Compound & Symmetry & System & Method & Remark & Result \\
\hline
Mo7Co6 & R-3m & +4.5% uniaxial strain along [1-100] & DFT-r2SCAN & - & c-axis length 25.40 Å; density 9.967 g/cm3; mean nearest-neighbour distance 2.449 Å; minimum distance from Co to its nearest neighbors 2.297 Å; maximum distance from Co to its first-shell neighbors 2.975 Å; average transverse strain -1.267 % \\
orthorhombic NiTiSi4 & F222, orthorhombic & - & r2SCAN+rVV10 & - & calculated band gap Eg 0.00 eV \\
Ni2SnSb & P-6m2 & +1.5% biaxial strain in the (11-20) plane & DFT-r2SCAN & - & calculated band gap Eg 0.00 eV \\
tetragonal Ga5H9 & I4mm, tetragonal & - & rev-vdW-DF2 & doubtful & V/N 16.4 Å^3/atom \\